Relaxed structures from a DFT study of Si2H6 adsorbed on Co/Si-terminated CoSi(100) precovered with 13.7 Si per nm²

They can include metastable forms and reference structures, such as a clean host or a free molecule. Learned potentials proposed many of the starting structures, and made any amorphous part.

A slab (Co48H6Si66), relaxed in rev-vdW-DF2 with the first 48 atoms held:
120
Lattice="12.4992 0 0 -3.1248 9.3744 0 0 0 27.5" pbc="T T F"
Co 0 2.219 6
Co 6.25 2.219 6
Co 3.125 5.344 6
Co 9.374 5.344 6
Co 0 8.469 6
Co 6.25 8.469 6
Si 0.983 0 6.055
Si 7.232 0 6.055
Si 4.107 3.125 6.055
Si 10.357 3.125 6.055
Si 0.983 6.25 6.055
Si 7.232 6.25 6.055
Si 4.687 0.58 6.874
Si 10.937 0.58 6.874
Co 2.468 1.562 6.929
Co 8.718 1.562 6.929
Si 1.562 3.704 6.874
Si 7.812 3.704 6.874
Co -0.657 4.687 6.929
Co 5.593 4.687 6.929
Si -1.562 6.829 6.874
Si 4.687 6.829 6.874
Co 2.468 7.812 6.929
Co 8.718 7.812 6.929
Co 4.687 2.468 8.21
Co 10.937 2.468 8.21
Co 1.562 5.593 8.21
Co 7.812 5.593 8.21
Co -1.562 8.718 8.21
Co 4.687 8.718 8.21
Si 0.58 1.562 8.264
Si 6.829 1.562 8.264
Si 3.704 4.687 8.264
Si 9.954 4.687 8.264
Si 0.58 7.812 8.264
Si 6.829 7.812 8.264
Co 5.344 0 9.138
Co 11.594 0 9.138
Si 3.125 0.983 9.084
Si 9.374 0.983 9.084
Co 2.219 3.125 9.138
Co 8.469 3.125 9.138
Si 0 4.107 9.084
Si 6.25 4.107 9.084
Co -0.906 6.25 9.138
Co 5.344 6.25 9.138
Si 3.125 7.232 9.084
Si 9.374 7.232 9.084
Co 0.012 2.222 10.406
Co 6.267 2.22 10.405
Co 3.123 5.334 10.437
Co 9.372 5.336 10.434
Co -0.005 8.461 10.431
Co 6.243 8.455 10.429
Si 0.985 0.015 10.504
Si 7.237 0.011 10.506
Si 4.12 3.125 10.47
Si 10.363 3.135 10.481
Si 0.98 6.242 10.488
Si 7.231 6.24 10.478
Si 4.694 0.583 11.262
Si 10.939 0.588 11.262
Si 1.555 3.689 11.299
Si 7.81 3.68 11.304
Co -0.651 4.704 11.349
Co 5.61 4.697 11.35
Si 4.682 6.846 11.298
Si -1.573 6.856 11.292
Co 2.492 7.807 11.311
Co 8.737 7.801 11.308
Co 2.447 1.575 11.362
Co 8.695 1.572 11.374
Co 4.721 2.451 12.58
Co 10.963 2.465 12.586
Si 3.736 4.61 12.675
Co 1.524 5.502 12.656
Co 7.804 5.493 12.661
Si 0.61 7.762 12.731
Si 6.844 7.757 12.719
Co 4.72 8.743 12.728
Co -1.532 8.772 12.724
Si 0.593 1.607 12.847
Si 9.992 4.64 12.753
Si 6.854 1.587 12.858
Co 2.217 9.283 13.45
Co 8.469 9.27 13.424
Si 3.237 0.922 13.451
Si 9.488 0.923 13.46
Co -0.964 6.297 13.494
Co 5.288 6.283 13.549
Si 9.328 7.14 13.454
Si 3.078 7.184 13.464
Si 6.185 4.036 13.588
Si -0.029 4.067 13.594
Co 2.266 3.082 13.691
Co 8.476 3.108 13.724
Si 2.782 5.231 14.826
Si 8.375 5.227 14.921
Si -0.867 7.941 15.103
Si 0.443 0.123 15.21
Si 5.421 7.907 15.15
Si 3.547 9.366 15.265
Si 7.385 9.301 15.527
Si 9.728 2.206 15.619
Si 3.456 2.255 15.62
Si -1.867 5.8 15.623
Si 1.116 9.312 15.557
Si 7.425 2.215 15.691
Si 1.149 2.38 15.693
Si -0.874 3.64 15.819
Si 6.141 5.7 15.763
Si 5.459 3.497 15.917
H 1.038 6.228 17.072
H -1.046 9.083 18.128
Si 0.995 6.631 18.512
H 2.227 7.425 18.812
H -2.161 7.061 18.88
Si -0.925 7.887 19.02
H 1.013 5.386 19.342
H -0.832 8.37 20.432

A slab (Co48H6Si66), relaxed in rev-vdW-DF2 with the first 48 atoms held:
120
Lattice="12.4992 0 0 -3.1248 9.3744 0 0 0 27.5" pbc="T T F"
Co 0 2.219 6
Co 6.25 2.219 6
Co 3.125 5.344 6
Co 9.374 5.344 6
Co 0 8.469 6
Co 6.25 8.469 6
Si 0.983 0 6.055
Si 7.232 0 6.055
Si 4.107 3.125 6.055
Si 10.357 3.125 6.055
Si 0.983 6.25 6.055
Si 7.232 6.25 6.055
Si 4.687 0.58 6.874
Si 10.937 0.58 6.874
Co 2.468 1.562 6.929
Co 8.718 1.562 6.929
Si 1.562 3.704 6.874
Si 7.812 3.704 6.874
Co -0.657 4.687 6.929
Co 5.593 4.687 6.929
Si -1.562 6.829 6.874
Si 4.687 6.829 6.874
Co 2.468 7.812 6.929
Co 8.718 7.812 6.929
Co 4.687 2.468 8.21
Co 10.937 2.468 8.21
Co 1.562 5.593 8.21
Co 7.812 5.593 8.21
Co -1.562 8.718 8.21
Co 4.687 8.718 8.21
Si 0.58 1.562 8.264
Si 6.829 1.562 8.264
Si 3.704 4.687 8.264
Si 9.954 4.687 8.264
Si 0.58 7.812 8.264
Si 6.829 7.812 8.264
Co 5.344 0 9.138
Co 11.594 0 9.138
Si 3.125 0.983 9.084
Si 9.374 0.983 9.084
Co 2.219 3.125 9.138
Co 8.469 3.125 9.138
Si 0 4.107 9.084
Si 6.25 4.107 9.084
Co -0.906 6.25 9.138
Co 5.344 6.25 9.138
Si 3.125 7.232 9.084
Si 9.374 7.232 9.084
Co 0.012 2.222 10.406
Co 6.267 2.22 10.406
Co 3.124 5.335 10.437
Co 9.372 5.335 10.434
Co -0.006 8.461 10.432
Co 6.243 8.455 10.428
Si 0.985 0.014 10.506
Si 7.237 0.011 10.505
Si 4.12 3.126 10.472
Si 10.363 3.135 10.481
Si 0.98 6.243 10.486
Si 7.231 6.239 10.478
Si 4.695 0.583 11.263
Si 10.939 0.588 11.261
Si 1.558 3.69 11.297
Si 7.808 3.68 11.304
Co -0.65 4.705 11.348
Si 4.681 6.846 11.297
Si -1.572 6.857 11.293
Co 2.491 7.807 11.311
Co 8.738 7.798 11.307
Co 2.448 1.575 11.362
Co 8.695 1.572 11.373
Co 5.607 4.697 11.351
Co 4.722 2.451 12.582
Co 10.963 2.465 12.587
Si 3.737 4.615 12.688
Co 1.522 5.502 12.654
Co 7.805 5.494 12.658
Si 0.61 7.763 12.733
Si 6.844 7.756 12.717
Co 4.72 8.743 12.724
Co -1.53 8.775 12.729
Si 0.594 1.61 12.84
Si 9.993 4.641 12.75
Si 6.854 1.587 12.859
Co 8.47 9.27 13.417
Si 3.24 0.922 13.452
Si 9.486 0.922 13.459
Co -0.961 6.296 13.494
Si 9.331 7.139 13.455
Si 3.082 7.181 13.462
Co 2.22 9.28 13.452
Si 6.187 4.037 13.588
Si -0.03 4.067 13.591
Co 5.286 6.286 13.55
Co 2.268 3.086 13.687
Co 8.478 3.109 13.721
Si 2.719 5.229 14.832
Si 8.385 5.226 14.918
Si -0.856 7.925 15.121
Si 5.424 7.912 15.149
Si 0.463 0.119 15.182
Si 3.547 9.37 15.27
Si 7.39 9.307 15.515
Si 9.731 2.209 15.614
Si 3.463 2.259 15.614
Si -1.856 5.79 15.628
Si 1.121 9.312 15.562
Si 7.428 2.218 15.689
Si 1.157 2.374 15.684
Si -0.863 3.633 15.819
Si 6.154 5.706 15.76
Si 5.466 3.505 15.919
H 8.295 7.104 17.524
H -0.929 8.875 18.109
H 0.304 0.938 18.613
Si 8.918 7.222 18.879
Si -2.116 9.052 19.002
H 9.633 5.946 19.189
H 7.819 7.407 19.877
H -1.627 9.2 20.407

A slab (Co48H6Si66), relaxed in rev-vdW-DF2 with the first 48 atoms held:
120
Lattice="12.4992 0 0 -3.1248 9.3744 0 0 0 27.5" pbc="T T F"
Co 0 2.219 6
Co 6.25 2.219 6
Co 3.125 5.344 6
Co 9.374 5.344 6
Co 0 8.469 6
Co 6.25 8.469 6
Si 0.983 0 6.055
Si 7.232 0 6.055
Si 4.107 3.125 6.055
Si 10.357 3.125 6.055
Si 0.983 6.25 6.055
Si 7.232 6.25 6.055
Si 4.687 0.58 6.874
Si 10.937 0.58 6.874
Co 2.468 1.562 6.929
Co 8.718 1.562 6.929
Si 1.562 3.704 6.874
Si 7.812 3.704 6.874
Co -0.657 4.687 6.929
Co 5.593 4.687 6.929
Si -1.562 6.829 6.874
Si 4.687 6.829 6.874
Co 2.468 7.812 6.929
Co 8.718 7.812 6.929
Co 4.687 2.468 8.21
Co 10.937 2.468 8.21
Co 1.562 5.593 8.21
Co 7.812 5.593 8.21
Co -1.562 8.718 8.21
Co 4.687 8.718 8.21
Si 0.58 1.562 8.264
Si 6.829 1.562 8.264
Si 3.704 4.687 8.264
Si 9.954 4.687 8.264
Si 0.58 7.812 8.264
Si 6.829 7.812 8.264
Co 5.344 0 9.138
Co 11.594 0 9.138
Si 3.125 0.983 9.084
Si 9.374 0.983 9.084
Co 2.219 3.125 9.138
Co 8.469 3.125 9.138
Si 0 4.107 9.084
Si 6.25 4.107 9.084
Co -0.906 6.25 9.138
Co 5.344 6.25 9.138
Si 3.125 7.232 9.084
Si 9.374 7.232 9.084
Co 0.012 2.221 10.406
Co 6.267 2.22 10.406
Co 3.124 5.335 10.437
Co 9.372 5.335 10.434
Co -0.005 8.461 10.432
Co 6.243 8.455 10.428
Si 0.985 0.014 10.506
Si 7.237 0.011 10.505
Si 4.12 3.126 10.472
Si 10.363 3.135 10.481
Si 0.98 6.243 10.486
Si 7.231 6.239 10.478
Si 4.696 0.583 11.263
Si 10.939 0.588 11.261
Si 1.557 3.69 11.297
Si 7.809 3.68 11.304
Co -0.65 4.704 11.348
Si 4.681 6.845 11.297
Si -1.572 6.856 11.293
Co 2.491 7.807 11.311
Co 8.738 7.798 11.307
Co 2.449 1.575 11.362
Co 8.696 1.572 11.373
Co 5.607 4.697 11.351
Co 4.723 2.451 12.582
Co 10.963 2.465 12.587
Si 3.737 4.615 12.688
Co 1.522 5.502 12.654
Co 7.805 5.493 12.658
Si 0.611 7.763 12.733
Si 6.844 7.756 12.717
Co 4.721 8.743 12.724
Co -1.53 8.775 12.729
Si 0.594 1.609 12.841
Si 9.993 4.641 12.75
Si 6.854 1.587 12.859
Co 8.47 9.27 13.417
Si 3.24 0.921 13.452
Si 9.486 0.922 13.459
Co -0.961 6.296 13.494
Si 9.331 7.139 13.455
Si 3.082 7.181 13.462
Co 2.22 9.28 13.452
Si 6.188 4.037 13.589
Si -0.03 4.067 13.591
Co 5.287 6.286 13.551
Co 2.268 3.086 13.687
Co 8.479 3.109 13.721
Si 2.719 5.229 14.832
Si 8.385 5.227 14.918
Si -0.856 7.924 15.121
Si 5.424 7.912 15.15
Si 0.463 0.118 15.184
Si 3.547 9.37 15.27
Si 7.39 9.306 15.516
Si 9.732 2.209 15.615
Si 3.463 2.259 15.614
Si -1.855 5.79 15.627
Si 1.121 9.311 15.562
Si 7.429 2.218 15.69
Si 1.158 2.374 15.685
Si -0.863 3.633 15.819
Si 6.154 5.706 15.76
Si 5.466 3.504 15.919
H 8.295 7.092 17.546
H -0.915 8.864 18.097
H 0.316 0.912 18.635
Si 8.952 7.189 18.887
Si -2.091 9.027 19.006
H 9.683 5.913 19.155
H 7.878 7.348 19.916
H -1.586 9.168 20.406

A slab (Co48H6Si66), relaxed in rev-vdW-DF2 with the first 48 atoms held:
120
Lattice="12.4992 0 0 -3.1248 9.3744 0 0 0 27.5" pbc="T T F"
Co 0 2.219 6
Co 6.25 2.219 6
Co 3.125 5.344 6
Co 9.374 5.344 6
Co 0 8.469 6
Co 6.25 8.469 6
Si 0.983 0 6.055
Si 7.232 0 6.055
Si 4.107 3.125 6.055
Si 10.357 3.125 6.055
Si 0.983 6.25 6.055
Si 7.232 6.25 6.055
Si 4.687 0.58 6.874
Si 10.937 0.58 6.874
Co 2.468 1.562 6.929
Co 8.718 1.562 6.929
Si 1.562 3.704 6.874
Si 7.812 3.704 6.874
Co -0.657 4.687 6.929
Co 5.593 4.687 6.929
Si -1.562 6.829 6.874
Si 4.687 6.829 6.874
Co 2.468 7.812 6.929
Co 8.718 7.812 6.929
Co 4.687 2.468 8.21
Co 10.937 2.468 8.21
Co 1.562 5.593 8.21
Co 7.812 5.593 8.21
Co -1.562 8.718 8.21
Co 4.687 8.718 8.21
Si 0.58 1.562 8.264
Si 6.829 1.562 8.264
Si 3.704 4.687 8.264
Si 9.954 4.687 8.264
Si 0.58 7.812 8.264
Si 6.829 7.812 8.264
Co 5.344 0 9.138
Co 11.594 0 9.138
Si 3.125 0.983 9.084
Si 9.374 0.983 9.084
Co 2.219 3.125 9.138
Co 8.469 3.125 9.138
Si 0 4.107 9.084
Si 6.25 4.107 9.084
Co -0.906 6.25 9.138
Co 5.344 6.25 9.138
Si 3.125 7.232 9.084
Si 9.374 7.232 9.084
Co 0.011 2.221 10.406
Co 6.267 2.22 10.406
Co 3.124 5.335 10.437
Co 9.372 5.335 10.434
Co -0.006 8.461 10.432
Co 6.243 8.455 10.428
Si 0.985 0.013 10.506
Si 7.237 0.011 10.505
Si 4.12 3.126 10.471
Si 10.362 3.135 10.482
Si 0.98 6.244 10.486
Si 7.231 6.239 10.478
Si 4.696 0.583 11.263
Si 10.938 0.588 11.261
Si 1.558 3.691 11.296
Si 7.809 3.679 11.304
Co -0.651 4.705 11.348
Si 4.681 6.845 11.296
Si -1.572 6.857 11.294
Co 2.491 7.808 11.311
Co 8.738 7.798 11.307
Co 2.449 1.575 11.361
Co 8.696 1.572 11.373
Co 5.607 4.697 11.351
Co 4.723 2.451 12.581
Co 10.963 2.465 12.59
Si 3.737 4.616 12.686
Co 1.524 5.504 12.652
Co 7.804 5.493 12.659
Si 0.61 7.763 12.735
Si 6.844 7.755 12.716
Co 4.72 8.743 12.724
Co -1.53 8.776 12.731
Si 0.595 1.609 12.838
Si 9.992 4.641 12.751
Si 6.854 1.587 12.859
Co 8.469 9.269 13.415
Si 3.24 0.922 13.452
Si 9.485 0.922 13.458
Co -0.962 6.297 13.497
Co 5.285 6.285 13.549
Si 9.331 7.139 13.455
Si 3.081 7.182 13.463
Co 2.22 9.281 13.453
Si 6.186 4.036 13.589
Si -0.027 4.07 13.585
Co 2.268 3.087 13.683
Co 8.478 3.109 13.723
Si 2.722 5.229 14.831
Si 8.383 5.227 14.919
Si -0.854 7.92 15.13
Si 5.422 7.913 15.146
Si 0.47 0.118 15.175
Si 3.545 9.37 15.273
Si 7.392 9.302 15.51
Si 9.73 2.203 15.617
Si 3.463 2.261 15.613
Si -1.859 5.79 15.634
Si 1.121 9.314 15.564
Si 7.427 2.219 15.69
Si 1.157 2.377 15.678
Si -0.867 3.631 15.806
Si 6.151 5.706 15.756
Si 5.465 3.505 15.922
H 8.443 6.989 17.549
H -0.298 1.447 18.369
H -1.553 9.27 18.387
H 6.729 8.249 18.73
Si 8.147 7.774 18.787
Si 0.251 0.213 19.015
H 8.29 6.853 19.958
H 0.479 0.512 20.462

A slab (Co48H6Si66), relaxed in rev-vdW-DF2 with the first 48 atoms held:
120
Lattice="12.4992 0 0 -3.1248 9.3744 0 0 0 27.5" pbc="T T F"
Co 0 2.219 6
Co 6.25 2.219 6
Co 3.125 5.344 6
Co 9.374 5.344 6
Co 0 8.469 6
Co 6.25 8.469 6
Si 0.983 0 6.055
Si 7.232 0 6.055
Si 4.107 3.125 6.055
Si 10.357 3.125 6.055
Si 0.983 6.25 6.055
Si 7.232 6.25 6.055
Si 4.687 0.58 6.874
Si 10.937 0.58 6.874
Co 2.468 1.562 6.929
Co 8.718 1.562 6.929
Si 1.562 3.704 6.874
Si 7.812 3.704 6.874
Co -0.657 4.687 6.929
Co 5.593 4.687 6.929
Si -1.562 6.829 6.874
Si 4.687 6.829 6.874
Co 2.468 7.812 6.929
Co 8.718 7.812 6.929
Co 4.687 2.468 8.21
Co 10.937 2.468 8.21
Co 1.562 5.593 8.21
Co 7.812 5.593 8.21
Co -1.562 8.718 8.21
Co 4.687 8.718 8.21
Si 0.58 1.562 8.264
Si 6.829 1.562 8.264
Si 3.704 4.687 8.264
Si 9.954 4.687 8.264
Si 0.58 7.812 8.264
Si 6.829 7.812 8.264
Co 5.344 0 9.138
Co 11.594 0 9.138
Si 3.125 0.983 9.084
Si 9.374 0.983 9.084
Co 2.219 3.125 9.138
Co 8.469 3.125 9.138
Si 0 4.107 9.084
Si 6.25 4.107 9.084
Co -0.906 6.25 9.138
Co 5.344 6.25 9.138
Si 3.125 7.232 9.084
Si 9.374 7.232 9.084
Co 0.012 2.222 10.406
Co 6.267 2.22 10.405
Co 3.123 5.334 10.437
Co 9.372 5.336 10.434
Co -0.006 8.461 10.431
Co 6.243 8.455 10.429
Si 0.985 0.015 10.504
Si 7.237 0.011 10.506
Si 4.12 3.124 10.47
Si 10.363 3.135 10.481
Si 0.98 6.242 10.488
Si 7.231 6.24 10.478
Si 4.694 0.583 11.262
Si 10.939 0.588 11.262
Si 1.555 3.689 11.299
Si 7.809 3.679 11.304
Co -0.65 4.704 11.348
Co 5.61 4.697 11.349
Si 4.681 6.845 11.298
Si -1.573 6.856 11.292
Co 2.492 7.807 11.311
Co 8.737 7.801 11.308
Co 2.447 1.575 11.362
Co 8.695 1.571 11.374
Co 4.721 2.45 12.58
Co 10.963 2.465 12.586
Si 3.736 4.609 12.675
Co 1.524 5.502 12.657
Co 7.804 5.493 12.661
Si 0.61 7.762 12.731
Si 6.844 7.757 12.719
Co 4.72 8.743 12.728
Co -1.531 8.772 12.724
Si 0.593 1.607 12.847
Si 9.992 4.64 12.753
Si 6.854 1.587 12.857
Co 8.469 9.27 13.424
Si 3.237 0.921 13.452
Si 9.488 0.923 13.46
Co -0.964 6.297 13.494
Co 5.288 6.282 13.549
Si 9.328 7.14 13.454
Si 3.078 7.184 13.464
Co 2.217 9.283 13.45
Si 6.185 4.036 13.588
Si -0.029 4.068 13.594
Co 2.267 3.082 13.692
Co 8.476 3.108 13.724
Si 2.785 5.231 14.825
Si 8.375 5.227 14.921
Si -0.867 7.941 15.103
Si 0.443 0.122 15.21
Si 5.421 7.907 15.15
Si 3.547 9.366 15.266
Si 7.385 9.3 15.527
Si 9.728 2.205 15.619
Si 3.456 2.254 15.621
Si -1.867 5.799 15.621
Si 1.115 9.311 15.558
Si 7.425 2.214 15.691
Si 1.149 2.379 15.693
Si -0.874 3.639 15.82
Si 6.141 5.699 15.763
Si 5.458 3.496 15.917
H 1.043 6.226 17.043
H -1.045 9.048 18.139
Si 0.983 6.582 18.495
H 2.218 7.353 18.837
H -2.172 7.023 18.868
Si -0.931 7.841 19.017
H 0.978 5.31 19.283
H -0.836 8.308 20.434
